Calculated properties

Calculations on monoclinic TiNbC (space group #8) with SevenNet-0 (machine-learned potential) yield a ΔH$_f$ of -0.65 eV/atom.

Calculations on tetragonal KMg$_2$GaO$_4$ (space group #121) with RPA@r²SCAN yield a ΔH$_f$ of -2.40 eV/atom.

With PET-OMat-S (machine-learned potential), we obtain for tetragonal LuZr$_3$ (space group #123) a ΔH$_f$ of 0.07 eV/atom.

Calculations on orthorhombic Cd$_2$ZnSeS$_2$ (space group #36) with r²SCAN+D4 (remark: doubtful: it includes the strain energy of another functional's geometry) yield a ΔH$_f$ of -0.84 eV/atom.

With HSE06, we obtain for Ir2CoCuAl4 (space group C222) a ΔH$_f$ of -0.79 eV/atom.

With PBEsol, we obtain for tetragonal Y2TiMoO8 (space group I-4, no. 82) a ΔH$_f$ of -3.07 eV/atom.

Calculations on KRhSe2 (space group R-3m) with revTPSS yield a ΔH$_f$ of -0.71 eV/atom.

With r²SCAN-L, we obtain for rhombohedral ordered Ba$_{0.5}$Sr$_{0.5}$F (space group #166) a ΔH$_f$ of -3.00 eV/atom.

Calculations on cubic ZrCu$_2$Ge (space group #225) with RPA@r²SCAN yield a ΔH$_f$ of -0.12 eV/atom.

Calculations on CoMn (space group Pm-3m) with PBEsol yield a ΔH$_f$ of 0.02 eV/atom.

As measured, Pd2Si (P-62m) has a formation enthalpy of -240.2 kJ/mol. Calculations on hexagonal palladium silicide (space group #189) with MACE-MPA-0 (machine-learned potential) yield a ΔH$_f$ of -0.69 eV/atom.

When GaP (F-43m) is measured, the formation enthalpy is -100.4 kJ/mol, or -0.5203 eV/atom (zincblende, 298.15 K). Calculations on zinc-blende gallium phosphide (space group #216) with rSCAN yield a ΔH$_f$ of -0.52 eV/atom.